{"compound": "Al2Cu", "space_group": "Cmcm", "system": "(010) surface, 11.7 Å film", "method": "PBE+D3", "electron work function [eV]": 4.42}
{"compound": "Hf2TaS2Se4", "space_group": "Cm", "system": "sheet, 2 layers", "method": "r²SCAN+rVV10", "electron work function [eV]": 5.13}
{"compound": "PtGa", "system": "slab model of the (110) surface, about 10 Å thick, with Ge for the outermost Ga", "method": "DFT (PBE)", "electron work function [eV]": 4.82}
{"compound": "germanium diselenide", "space_group": "P-3m1, no. 164", "system": "2D form, 1 layer", "method": "RPBE+SOC", "electron work function [eV]": 5.42}
{"compound": "InGa2Al2Sb5", "space_group": "R3m", "system": "(11-20) surface, 6.6 Å film", "method": "DFT-LDA", "remark": "doubtful", "electron work function [eV]": 4.87}
{"compound": "B2CTe", "space_group": "P3m1, no. 156", "system": "2D form, 1 layer", "method": "PBE+rVV10L", "remark": "doubtful", "electron work function [eV]": 3.09}
{"compound": "(1 0 0)-oriented ThOs2Si2 surface", "space_group": "I4/mmm, no. 139", "system": "4.2 Å film", "method": "DFT (PBEsol)", "electron work function [eV]": 4.62}
{"compound": "HfWNi4", "system": "(100) film, about 8 Å thick ({001} on the underlying tetragonal axes)", "method": "SCAN", "electron work function [eV]": 5.02}
{"compound": "TiSSe", "system": "2D form", "method": "r2SCAN meta-GGA", "electron work function [eV]": 5.49}
{"compound": "δ′-NbN", "space_group": "P63/mmc", "system": "(10-10) surface, 7.7 Å film", "method": "DFT (PBEsol)", "electron work function [eV]": 3.66, "expt.": "NbN (phase not stated): work function = 3.92 eV"}
{"compound": "GaSe", "system": "neutral Ga-on-Se antisite in a sheet, 36-atom cell", "method": "DFT (PBEsol)", "remark": "doubtful", "electron work function [eV]": 4.94}
{"compound": "(1 0 0)-oriented ordered Ta0.5Nb0.5Sb surface", "space_group": "Imm2, no. 44", "system": "5.5 Å film", "method": "DFT (PBE)", "electron work function [eV]": 4.36}
{"compound": "Mn2GaAl", "space_group": "Pmmm", "system": "(110) surface, 13.0 Å film", "method": "DFT (PBE)", "electron work function [eV]": 4.56}
{"compound": "(1 1 0)-oriented VAl surface", "space_group": "P4/mmm, no. 123", "system": "3.8 Å film", "method": "DFT (PBEsol)", "electron work function [eV]": 4.38}
{"compound": "(10-10)-oriented hexagonal iron germanide surface", "system": "11.5 Å film", "method": "DFT (PBE)", "electron work function [eV]": 4.48}
{"compound": "(1 1 0)-oriented ordered Ta0.5Nb0.5Ru surface", "space_group": "P4/mmm, no. 123", "system": "8.5 Å film", "method": "DFT (PBE)", "electron work function [eV]": 4.26}